Within HSE06, a Ge dangling bond bonded to two Si atoms and one Ge atom near the interface between SiO2 and fully relaxed Si0.5Ge0.5(001) (0.9 Å into the Si0.5Ge0.5 from interface 1, total charge 0, reaction: Ge-H + HF → Ge-F + H2) (remark: one path at one site in one model; not checked against measurements) is found to have a forward barrier of 1.90 eV, a reverse barrier of 0.98 eV and a reaction energy (final less initial state) of 0.92 eV.

Within HSE06, an O vacancy near the interface of SiO2 on Si(001) (0.1 Å into the Si from interface 1, total charge 0, reaction: Si-Si + HF → Si-F + H-Si) (remark: one path at one site in one model; not checked against measurements) is found to have a forward barrier of 1.60 eV, a reverse barrier of 2.00 eV and a reaction energy (final less initial state) of -0.41 eV.

Within RPBE, a •Si≡C_3 centre near the polar-face 4H-SiC/SiO2 interface (0.8 Å into the 4H-SiC from interface 1, the Si face, (0001), of 4H-SiC against SiO2, total charge 0, reaction: Si-F + H2O → Si-OH + HF) (remark: one path at one site in one model; not checked against measurements) is found to have a forward barrier of 2.55 eV, a reverse barrier of 2.20 eV and a reaction energy (final less initial state) of 0.35 eV.